{"compound": "bare monoclinic HfO2(001)", "system": "surface Hf atom (bonded to 4 O, and to F of the adsorbate; 0.6 Å below the adsorbate-free surface's top heavy atom) beside reacted MoF6 (split into F4Mo (on Hf and O) and 2 × F (on Hf)), coverage 0.95 per nm²", "method": "r2SCAN ΔSCF on r2SCAN+rVV10 geometries", "remark": "its lab check passed, but had no case like this; the surface is metastable, as it has a lower form; other products may be lower; less sure for a transition metal in a compound", "Hf 4f7/2 BE shift from the substrate signal [eV]": 0.10, "initial-state Hf 4f7/2 chemical shift referenced to the substrate signal [eV]": -0.28, "final-state (screening) contribution to the Hf 4f7/2 binding energy shift from the substrate line [eV]": 0.38}